Compound & Space group & Case & Theory & Remark & Result \\
\hline
WS$_2$ & Pa$\bar{3}$, no. 205 & P = 3 GPa & GGA-PBEsol & - & average DOS within approximately ±0.4 eV of the Fermi level 1.003 states/eV per atom \\
Si6C5Ge & Cm & +2.4% biaxial strain in the (001) plane, other dimensions held & GGA-PBE & - & average DOS within approximately ±0.4 eV of the Fermi level 0.078 states/eV per atom; average in-plane stress (tensile positive) 9.453 GPa \\
HfZr2N3 & Cmcm & -1% biaxial strain in the (001) plane & GGA-PBEsol & - & average DOS within approximately ±0.4 eV of the Fermi level 0.302 states/eV per atom; strain energy 5.096 meV/atom; average in-plane stress (tensile positive) -7.012 GPa \\
Ge$_3$Si$_2$C$_7$ & Cm, no. 8 & -1.2% (100) biaxial strain & r²SCAN & - & average DOS within approximately ±0.4 eV of the Fermi level 0.152 states/eV per atom \\
Sn$_2$Te$_3$S & R$\bar{3}$m, no. 166 & keeping the Sn$_2$Se$_3$S lattice & LAK & - & average DOS within approximately ±0.4 eV of the Fermi level 0.402 states/eV per atom \\
Ba$_2$SrPb$_3$O$_9$ & Pm, no. 6 & - & r²SCAN & doubtful & average DOS within approximately ±0.4 eV of the Fermi level 0.296 states/eV per atom \\
Nb3AlC2 & P63/mmc & -2% biaxial strain in the (0001) plane & r2SCAN+D3(BJ) & - & average DOS within approximately ±0.4 eV of the Fermi level 0.214 states/eV per atom \\
NbSi$_5$C$_6$ & P3m1, no. 156 & +1.6% (0001) biaxial strain & GGA-PBE & - & average DOS within approximately ±0.4 eV of the Fermi level 0.190 states/eV per atom \\
Hf$_3$Zr$_3$Al$_6$C$_{10}$ & P$\bar{3}$m1, no. 164 & - & PBE+rVV10L & - & average DOS within approximately ±0.4 eV of the Fermi level 0.090 states/eV per atom \\
ZrTiTaN$_3$ & P3m1, no. 156 & - & r²SCAN & - & average DOS within approximately ±0.4 eV of the Fermi level 0.384 states/eV per atom \\
Li$_2$FeTe$_2$ & P$\bar{4}$m2, no. 115 & spin-unpolarized & revPBE & - & average DOS within approximately ±0.4 eV of the Fermi level 1.183 states/eV per atom \\
VMo$_3$STe$_7$ & P3m1, no. 156 & - & DFT-LDA & - & average DOS within approximately ±0.4 eV of the Fermi level 0.326 states/eV per atom; spin polarization P close to the Fermi level -11.39 %; maximum atom-resolved spin moment 0.632 μ_B \\
CaRuO$_3$ & Imma, no. 74 & - & GGA-PBE & - & average DOS within approximately ±0.4 eV of the Fermi level 0.525 states/eV per atom; spin polarization P close to the Fermi level -31.92 %; maximum atom-resolved spin moment 1.237 μ_B \\
CsNaCd$_8$Bi$_6$ & Pmmm, no. 47 & - & GGA-PBE & - & average DOS within approximately ±0.4 eV of the Fermi level 0.287 states/eV per atom \\
Ir$_5$Rh & Pmm2, no. 25 & - & optB88-vdW & - & average DOS within approximately ±0.4 eV of the Fermi level 1.320 states/eV per atom \\
Pt$_3$Ni$_4$Ge$_3$Si & P3m1, no. 156 & +1.6% (0001) biaxial strain & GGA-PBEsol & - & average DOS within approximately ±0.4 eV of the Fermi level 0.469 states/eV per atom; strain energy 3.639 meV/atom; average in-plane stress (tensile positive) 2.548 GPa \\